First-principles data

* LuSb2O4Cl (space group P4/mmm): revTPSS calculated largest gap near E_F 0.849 eV, calculated highest occupied to lowest unoccupied eigenvalue gap 0.849 eV
* MoNbTi₄Si₂ (space group Pm, no. 6): PET-MAD-S 1.6 (machine-learned potential) bulk elastic modulus 143 GPa
* HgCu₂Br₃I (space group P1, no. 1), neutral Cu vacancy (V_Cu) (site 1 of 2), supercell of 35 atoms: HSE06 hybrid DFT calculated largest gap near E_F 1.754 eV, calculated highest occupied to lowest unoccupied eigenvalue gap 0.000 eV
* Al₄Sb₃P (space group P4̄3m, no. 215), Si dopant on a Sb site (Si_Sb), doped with 16.7% silicon: WC calculated largest gap near E_F 0.586 eV, calculated highest occupied to lowest unoccupied eigenvalue gap 0.000 eV
* Ti3Ir2NiIn2Al (space group Amm2): r2SCAN+rVV10 electronic DOS in a window of about ±0.2 eV centered on the Fermi energy 0.267 states/eV per atom
* Ni₅Mn, (101̄0)-oriented film, ~7 Å slab cut parallel to {11-20} of the hexagonal parent structure, with Co occupying the outermost Ni sites: r2SCAN meta-GGA electronic DOS in a window of about ±0.2 eV centered on the Fermi energy 0.870 states/eV per atom, near-E_F spin polarization -54.74 %, maximum local spin moment 3.439 μ_B
* SrCsF₃ (space group Pm3̄m, no. 221), Ba dopant on a Sr site (Ba_Sr), site fraction 1/8: DFT (PBEsol) energy of substitution 0.6 eV
* CuSc₅Se₂S₆ (space group R3m, no. 160): PET-MAD-S 1.6 (machine-learned potential) mean atomic volume 22 Å^3/atom